Calculated properties

Within r2SCAN, the (010) surface of monoclinic Ca2CrNbO6 (space group P21/c) is found to have a surface energy of 1.5 J/m^2.

The (20-1) surface of monoclinic CaPtSi (space group P21/c) was studied in r2SCAN, where its surface energy equals 1.0 J/m^2.

The (101) surface of Mo2(PO4)3 (space group P1) was studied in r2SCAN+U, where its surface energy equals 0.9 J/m^2.

The (2-10) surface of KBiCu2S3 (space group P-1) was studied in r2SCAN+rVV10, where its surface energy equals 0.5 J/m^2.

Within r2SCAN, the (101) surface of cubic Y8MnNi8Bi7 (space group F-43m) is found to have a surface energy of 1.3 J/m^2.

The (01-12) surface of rhombohedral Ba3Cr2S6 (space group R-3c) was studied in r2SCAN (remark: may be polar), where its surface energy equals 0.7 J/m^2.

Within PBEsol, the (112) surface of tetragonal ThCu2Ge2 (space group I4/mmm) is found to have a surface energy of 1.4 J/m^2.

Within r2SCAN, the (01-15) surface of rhombohedral MnRh4Ge2 (space group R-3m) is found to have a surface energy of 1.7 J/m^2.

Within r2SCAN, the (112) surface of scheelite-type BaMoO4 (space group I41/a) is found to have a surface energy of 0.5 J/m^2.

The (21-34) surface of NaBiS2 (space group R-3m) was studied in r2SCAN, where its surface energy equals 0.4 J/m^2.

The (100) surface of tetragonal NiTiTeO6 (space group P42nm) was studied in r2SCAN+U, where its surface energy equals 1.2 J/m^2.

Within r2SCAN, the (02-21) surface of trigonal CaGe4O9 (space group P321) is found to have a surface energy of 1.0 J/m^2.

The (001) surface of monoclinic Rb3InO3 (space group P21/c) was studied in r2SCAN, where its surface energy equals 0.3 J/m^2.

Within r2SCAN+rVV10, the (201) surface of orthorhombic Y3ThP4 (space group Cmmm) is found to have a surface energy of 1.0 J/m^2.

Within r2SCAN, the (10-10) surface of Nb5Sn (space group P-3m1) is found to have a surface energy of 2.2 J/m^2.

The (100) surface of orthorhombic Si4Se3S (space group Pmn21) was studied in r2SCAN (remark: perhaps lowered by a distortion), where its surface energy equals 0.1 J/m^2.

The (10-10) surface of hexagonal BaAl5 (space group P6/mmm) was studied in r2SCAN+rVV10, where its surface energy equals 1.0 J/m^2.

Within r2SCAN+rVV10, the (100) surface of tetragonal ZnAl2Te4 (space group I-4) is found to have a surface energy of 0.6 J/m^2.

The (10-12) surface of Zr5Sb3S (space group P63/mcm) was studied in r2SCAN+rVV10, where its surface energy equals 1.4 J/m^2.

Within r2SCAN+rVV10, the (201) surface of tetragonal SrTaO2N (space group P4/mmm) is found to have a surface energy of 1.4 J/m^2.

Within PBEsol, the (10-17) surface of rhombohedral Sn4P3 (space group R-3m) is found to have a surface energy of 0.5 J/m^2.

The (01-12) surface of η-Hf3N2 (space group R-3m) was studied in r2SCAN, where its surface energy equals 2.5 J/m^2.

Within r2SCAN, the (111) surface of cubic Li (space group Fm-3m) is found to have a surface energy of 0.5 J/m^2.

The (110) surface of cubic Rb2Pb2O3 (space group I213) was studied in r2SCAN+rVV10 (remark: may be polar), where its surface energy equals 0.6 J/m^2.

The (010) surface of Nd2Rh4In3 (space group C2/m) was studied in r2SCAN, where its surface energy equals 0.9 J/m^2.

Within r2SCAN+rVV10, the (110) surface of tetragonal K2ZnGeTe4 (space group I-42m) is found to have a surface energy of 0.3 J/m^2.

The (0001) surface of α-K2CO3 was studied in r2SCAN, where its surface energy equals 0.3 J/m^2.

The (10-11) surface of hexagonal Zr5Sn4 (space group P63/mcm) was studied in r2SCAN, where its surface energy equals 1.5 J/m^2.

The (21-31) surface of Chevrel-phase Mo3Se4 was studied in r2SCAN, where its surface energy equals 0.4 J/m^2.

The (110) surface of orthorhombic HfZr5N3 (space group Cmmm) was studied in r2SCAN, where its surface energy equals 2.0 J/m^2.

Within r2SCAN, the (21-30) surface of hexagonal Zr2V3Ru (space group P63/mmc) is found to have a surface energy of 2.4 J/m^2.

The (10-10) surface of WN2 (space group P6422) was studied in r2SCAN (remark: may be polar), where its surface energy equals 1.9 J/m^2.